Computed values

When Li₅OBr₃ (Immm, No. 71) is calculated with PBEsol, of the electrons alone, the refractive index is 1.878 and the birefringence is 0.023. We ran PBEsol on Ho5Mg3P5S2 (P3m1) and found that its energy of formation is -1.45 eV per atom. When the lithium gold iodide LiAuI₂ (C2/c, No. 15) is calculated with HSE06, the computed least direct gap is 3.75 eV and the computed band gap with spin-orbit coupling is 3.51 eV. We ran r2SCAN on BiScKr₂F₆ (Fm-3m, No. 225) and found that its density is 5.30 g/cm³, its energy above competing phases is 135 meV/atom and its cohesive energy is 3.78 eV/atom. We ran r2SCAN on the zirconium molybdenum antimonide Zr₄MoSb (P-3m1, No. 164) and found that its largest atomic moment is 0.72 μB, its magnetisation is 0.21 T and its size of the spin polarisation at Fermi level is 12 %. When the lanthanum palladium bromide La₃PdBr₃ (I4₁32, No. 214) is calculated with a learned potential, quasi-harmonic to first order, on a structure that the potential relaxed and DFT didn't, the mean linear thermal expansion at 300 K by a learned potential is 12.8 10⁻⁶/K, the mean linear thermal expansion from 300 to 1000 K by a learned potential is 13.0 10⁻⁶/K, the mean Grüneisen parameter at 300 K by a learned potential is 0.95, the thermal pressure coefficient at 300 K by a learned potential is 1.22 MPa/K, the thermal expansion along a at 300 K by a learned potential is 12.8 10⁻⁶/K and the thermal expansion along b at 300 K by a learned potential is 12.8 10⁻⁶/K. When the potassium calcium bismuth fluoride KCaBiF₆ (P-6, No. 174) is calculated with r2SCAN, the computed band gap is 6.04 eV. We ran the Bethe-Salpeter equation (on r2SCAN's bands) on AgNO₃ (R3c, No. 161) and found that its binding energy of the lowest singlet exciton by the Bethe-Salpeter equation is 1.520 eV, its height of the first bright exciton above the lowest singlet is 464 meV, its total oscillator strength of the first bright exciton is 0.12 per nm³, its best-polarised oscillator strength of the first bright exciton is 0.2 per nm³ and its height of the lowest singlet exciton above the lowest triplet is 331.6 meV.